Simulation summary

- ZnCu3Au12 [P4/mmm], neutral copper on the gold site (site 5 of 5), 32-atom supercell, referenced to the pure elements: PET-OMAD-S (machine-learned potential) energy of formation 0.05 eV